Calculated properties

ZrHf2GeO8 in No. 25 by PBE -> theoretical lowest direct bandgap 2.132 eV
hafnium germanate in No. 113, fixed HfTiO4 cell by HSE06+D3(BJ) -> theoretical lowest direct bandgap 3.981 eV
Ga2In2SSe3 in No. 156, +2% (0001) biaxial strain by PBE+D3(BJ) -> lattice parameter a 3.928 angstrom, lattice constant c 15.94 angstrom, calculated density 4.975 g/cm^3, average nearest-neighbor distance ⟨dNN⟩ 2.559 angstrom, shortest Se–X distance (X in the first shell) 2.525 angstrom, maximum first-shell bond length around selenium 2.634 angstrom
MoTiN2 in No. 164, P-3m1 ordering, 62% unlike pairs by MACE-MPA-0 (machine-learned potential) -> volume per atom 9.9 Å³ per atom